DFT results

Rb2PdBr2Cl2 (Pmm2) by r2SCAN+rVV10 -> energy separation between the two highest valence bands 0.00 eV
Mg<sub>2</sub>RhH<sub>5</sub> (P4/nmm, No. 129) by r2SCAN meta-GGA -> energy separation between the two highest valence bands 2.00 eV
ErBiO<sub>4</sub> (C2/c, No. 15) by r2SCAN meta-GGA -> energy separation between the two highest valence bands 0.17 eV
Na<sub>2</sub>GeAs<sub>2</sub> (Ibam, No. 72) by r2SCAN+rVV10 -> energy separation between the two highest valence bands 0.31 eV
LiCuI<sub>2</sub> (I-42d, No. 122) by r2SCAN+rVV10 -> energy separation between the two highest valence bands 0.00 eV
BaBi2S4 (Cmcm) by r2SCAN+rVV10 -> energy separation between the two highest valence bands 0.11 eV
tetragonal thallium monosulfide (I4/mcm, No. 140) by r2SCAN+rVV10 -> energy separation between the two highest valence bands 1.20 eV
CuInBr<sub>4</sub> (P-42c, No. 112) by r2SCAN+rVV10 -> energy separation between the two highest valence bands 0.00 eV
NH<sub>4</sub>ZnBr<sub>3</sub> (P1, No. 1) by r2SCAN+rVV10 -> energy separation between the two highest valence bands 0.05 eV
C3H5N3O5Sr (Ima2) by r2SCAN+rVV10 -> energy separation between the two highest valence bands 0.00 eV
Ti3O3N2 (Cmcm) by r2SCAN meta-GGA -> energy separation between the two highest valence bands 0.35 eV
aluminum oxide (Al<sub>2</sub>O<sub>3</sub>) (Cmc2<sub>1</sub>, No. 36) by r2SCAN meta-GGA -> energy separation between the two highest valence bands 0.00 eV